Computed values

With r2SCAN, we obtain for Li in an interstitial position adjacent to a Lu-for-Hf substitution (Li_i–Lu_Hf) in monoclinic hafnium oxide (charge 0, atom: Lu with 7 O at 2.20 to 2.31 Å and 1 Li at 2.59 Å, part of the defect) a Bader charge of Lu (ground state) of 2.18 e.